When Ge_Ni in L12 MnNi₃ (Pm3̄m, No. 221) (1-in-24 replacement) is calculated with TM, the density of states within about 0.4 eV of the Fermi level is 0.818 states/eV per atom, the spin polarisation near the Fermi level is 2.55 % and the largest spin moment on one atom is 3.377 μB. We ran r2SCAN on Pd₇SnP₂Te₂ (I4/mmm, No. 139) and found that its density of states within about 0.4 eV of the Fermi level is 0.380 states/eV per atom. We ran HSE06 on Vac_S× (site 1 of 2) in Y₈Ge₃PS₄ (R3̄m, No. 166) (32-atom host supercell) and found that its density of states within about 0.4 eV of the Fermi level is 0.194 states/eV per atom. We ran PBEsol on L12 VRh₃ and found that its density of states within about 0.4 eV of the Fermi level is 0.737 states/eV per atom. We ran r2SCAN on Ba₃Au₂Ge₄ (barium gold germanide) (C2/m, No. 12) and found that its density of states within about 0.4 eV of the Fermi level is 0.468 states/eV per atom. We ran vdW-DF3-opt1 on Cd_Ag in intermetallic PtAgBi₆ (R3̄, No. 148) (1-in-4 replacement) (remark: doubtful) and found that its density of states within about 0.4 eV of the Fermi level is 0.503 states/eV per atom. We ran r2SCAN+SOC on Au_Cu× in intermetallic AuCu₂Zn (P4/mmm, No. 123) (32-atom host supercell) and found that its density of states within about 0.4 eV of the Fermi level is 0.294 states/eV per atom. We ran LDA on Si_Pd in A15 V₃Pd (with 25% silicon) and found that its density of states within about 0.4 eV of the Fermi level is 0.977 states/eV per atom.